Calculated properties

As_Si-F_i in zinc blende Si0.5Ge0.5 in F-43m (an ordered alloy) was studied in DFT-HSE06 (remark: As_Si–F_i(+2) can rearrange into a lower defect), where its charge-state transition level (0/2+) referenced to the VBM equals 0.03 eV and its charge-state transition level (0/2+) under the CBM equals 1.06 eV.